Simulation summary

## Zr2AuAg (space group P4/mmm)
DFT (PBEsol) results
remark: without LO-TO splitting
maximum zone-center phonon frequency (no LO-TO splitting): 170 cm-1

## CsRb2KS2 (space group #115), +1.2% uniaxial strain along [100]
PBEsol+D3(BJ) results
computed minimum vertical band gap: 2.268 eV